DFT results

Crystal	Space group	System	Functional	Remark	Result
Sc4Fe4Si3Ge	Pm	-	PET-OMat-S (machine-learned potential)	-	ΔE_f -0.65 eV atom⁻¹
LaBrClI	P-1	2 + 2 superlattice	revTPSS	doubtful: it includes the strain energy of another functional's geometry	ΔE_f -2.12 eV atom⁻¹
LaGdTa2O8	P2	1 + 1 superlattice	mBEEF	-	magnetic moment 0.58 μB per atom
TaNbGa	I4mm	-	DFT (PBEsol)	-	V/N 16.8 Å^3/atom
LaYCd6	P4/nmm	2 + 2 superlattice	PET-OMAD-S (machine-learned potential)	-	V/N 23.3 Å^3/atom
Mg3ZnSe2S2	Pm	2 + 2 superlattice	HSE03	-	photon energy at which the absorption coefficient reaches 10 μm⁻¹ 4.448 eV; reflectivity at 589 nm 14.10 %; index of refraction at 589 nm 2.202; Im(ñ) at 589 nm 0.000; index of refraction at 193 nm 2.830; Im(ñ) at 193 nm 1.525
PtAu5	P4/mmm	-	r2SCAN meta-GGA	-	V/N 17.2 Å^3/atom
TiPdGe	Pnma	-	DFT (PBEsol)	-	calculated band gap 0.00 eV